First-principles data

RPBE on rescaled r2SCAN geometries gives an isolated [0001] nanowire with a diameter of 0.74 nm, made of hexagonal Re (P6_3/mmc, no. 194) (13 atoms per repeat) a maximum atomic magnetic moment of 0.22 μ_B, a minimum local magnetic moment (negative if antiparallel to the largest) of -0.07 μ_B and a sum of local magnetic moments per 13-atom cell of 1.40 μ_B.